## CsBr3 (R-3m, #166)
DFT-PBEsol results
frequency of the lowest Γ-point optical mode (negative values denote imaginary frequencies): 46.18 cm⁻¹
average electronic part of the relative permittivity: 3.894
directionally averaged long-wavelength refractive index: 1.973
birefringence (n_e − n_o): 0.722

## Mg3TaN3 (Cmcm)
DFT-PBEsol results
frequency of the lowest Γ-point optical mode (negative values denote imaginary frequencies): 17.67 cm⁻¹